Compound & Symmetry & System & Functional & Remark & IP [eV] \\
\hline
Bi3CuO6 & P2/m & (110) surface, ending in O over O and BiO, from the bulk band edges & r²SCAN & - & 5.7 \\
AgRuF6 & R-3 & (01-12) surface, ending in F over 2 F, from the bulk band edges & r²SCAN & - & 7.8 \\
C18H32MnN2O8P2 & P-1 & (010) surface, ending in H over H, CH (out of CH2O), 2 H (out of C2H3), H, C2H (out of C2H3), CO, HO (out of CH2O), H, P and 2 H, from the bulk band edges & HSE06 & - & 5.2 \\
K2Co(CO3)2·4H2O(100) slab & P21/c & terminated by H over O, from the bulk band edges & r²SCAN+U+rVV10 & - & 5.3 \\
scheelite-type RbReO4(112) slab & - & terminated by O over O and O, from the bulk band edges & HSE06 & - & 8.7 \\
Hg2SnSe4 & I-4 & (110) surface, ending in half a plane of Se over Hg, from the bulk band edges & HSE06 & - & 6.0 \\
Cu3PSe2S2(010) slab & Pmn21 & terminated by Cu2S2 over CuPSe, from the bulk band edges & r²SCAN & - & 4.9 \\
perovskite SmTiO3(010) slab & - & terminated by half a plane of SmO over O, from the bulk band edges & HSE06 & 4f levels left out & 3.0 \\
Ba2CuO3 & Immm & (101) surface, ending in Ba over O, from the bulk band edges & r²SCAN & The ionisation energy lies outside the usual range, so it may be wrong & 1.6 \\
Sr2ScSbO6 & P21/c & (001) surface, ending in Sr2O2 over 2 O, from the bulk band edges & r²SCAN & - & 4.4 \\
CHKN2(001) slab & P212121 & terminated by H over CNH, from the bulk band edges & HSE06 & - & 5.5 \\
Cu2ZnO4 & Fd-3m & (311) surface, ending in O (out of 3 O) over Cu, from the bulk band edges & HSE06 & - & 8.1 \\